orthorhombic CoAgSi2 (Pmn21, orthorhombic) by GGA-PBEsol → density of states within about 0.2 eV of the Fermi level 0.396 states/eV per atom
Sn6GeSi3 (Cm) by GGA-PBEsol (remark: doubtful) → density of states within about 0.2 eV of the Fermi level 0.057 states/eV per atom
hexagonal tungsten mononitride (P63mc, hexagonal), biaxial ε∥ = +1.5%, (0001) plane by LDA → density of states within about 0.2 eV of the Fermi level 0.672 states/eV per atom, mean Fermi velocity 3.899 10⁵ m/s
trigonal AuCuSn2 (P-3m1, trigonal), +0.75% [1-100] uniaxial strain by GGA-PBE (remark: doubtful: the k-mesh, or the interpolation on it, may be too coarse) → density of states within about 0.2 eV of the Fermi level 0.339 states/eV per atom, mean Fermi velocity 11.02 10⁵ m/s
tetragonal tungsten dioxide (P42/mnm, tetragonal), with the lattice vectors of SnO2 by SCAN → density of states within about 0.2 eV of the Fermi level 0.842 states/eV per atom
orthorhombic Ag8S (Immm, orthorhombic), starting from the Immm structure by GGA-PBEsol → density of states within about 0.2 eV of the Fermi level 0.191 states/eV per atom
tetragonal SiIn (I-4m2, tetragonal), external pressure of 1.5 GPa by GGA-PBEsol → density of states within about 0.2 eV of the Fermi level 0.464 states/eV per atom, mean Fermi velocity 10.54 10⁵ m/s
NbSnS4 (Cmmm) by PW91 → density of states within about 0.2 eV of the Fermi level 0.352 states/eV per atom
cubic PdIn (Pm-3m, cubic), ε = -3% along [110], all other strain components zero by LDA → density of states within about 0.2 eV of the Fermi level 0.335 states/eV per atom, mean Fermi velocity 10.65 10⁵ m/s
Sb4PI (P4mm) by r²SCAN → density of states within about 0.2 eV of the Fermi level 0.469 states/eV per atom
monoclinic Al4Se3Te3 (P2/m, monoclinic), biaxial ε∥ = -1.5%, (001) plane by PBE+D3(BJ) → density of states within about 0.2 eV of the Fermi level 0.182 states/eV per atom, energy relative to the unstrained cell 3.628 meV/atom, mean in-plane stress, positive in tension -1.714 GPa
monoclinic Ti3WSi4 (Pm, monoclinic) by LDA → density of states within about 0.2 eV of the Fermi level 0.569 states/eV per atom
cubic TiNbCo4 (F-43m, cubic) by GGA-PBEsol (remark: doubtful) → density of states within about 0.2 eV of the Fermi level 1.500 states/eV per atom, largest spin moment on one atom 0.115 μB
CuPtNiAl3 (Amm2) by GGA-PBEsol → density of states within about 0.2 eV of the Fermi level 0.213 states/eV per atom
rhombohedral Ga4NP2As (R3m, rhombohedral) by GGA-PBEsol → density of states within about 0.2 eV of the Fermi level 0.062 states/eV per atom
orthorhombic Pd3Au3Sn2 (Pmm2, orthorhombic), -2.4% biaxial strain in (001), no Poisson relaxation by r2SCAN+rVV10 → density of states within about 0.2 eV of the Fermi level 0.358 states/eV per atom
zinc-blende iron mononitride, +1.6% [110] uniaxial strain by optB88-vdW → density of states within about 0.2 eV of the Fermi level 0.627 states/eV per atom, mean Fermi velocity 3.719 10⁵ m/s, energy relative to the unstrained cell 1.811 meV/atom, uniaxial stress, positive in tension 3.739 GPa
tetragonal Hf3Ge2 (P4/mbm, tetragonal), biaxial ε∥ = -3%, (110) plane by GGA-PBE → density of states within about 0.2 eV of the Fermi level 0.671 states/eV per atom
cubic Be4CuAl (F-43m, cubic), -4.5% biaxial strain in (110), no Poisson relaxation by GGA-PBE → density of states within about 0.2 eV of the Fermi level 0.137 states/eV per atom, mean in-plane stress, positive in tension -18.29 GPa
WS2 (R-3m) by rev-vdW-DF2 → density of states within about 0.2 eV of the Fermi level 0.347 states/eV per atom, mean Fermi velocity 4.542 10⁵ m/s
orthorhombic TiVSi4 (F222, orthorhombic) by GGA-PBEsol → density of states within about 0.2 eV of the Fermi level 0.326 states/eV per atom
Ge2N2Te, free-standing 2D crystal by PW91 (remark: doubtful) → density of states within about 0.2 eV of the Fermi level 0.562 states/eV per atom
TaWAl4 (Cmmm) by GGA-PBEsol → density of states within about 0.2 eV of the Fermi level 0.818 states/eV per atom
tetragonal Cr3Re (P4/mmm, tetragonal) by r²SCAN → density of states within about 0.2 eV of the Fermi level 0.991 states/eV per atom, mean Fermi velocity 3.783 10⁵ m/s